First-principles data

Within r²SCAN, a neutral P vacancy (site 2 of 2) in Ga4P3As (space group Amm2) (32-atom cell) (remark: doubtful: the moment doesn't fit the electron count, so bands are partly filled on this k-mesh) is found to have a total spin magnetic moment of the cell of 0.889 μ_B and a maximum site-projected spin moment of 0.075 μ_B.
Within WC, molybdenum mononitride (space group P63/mmc) is found to have an electronic density of states near the Fermi level (within about 0.4 eV) of 0.410 states/eV per atom.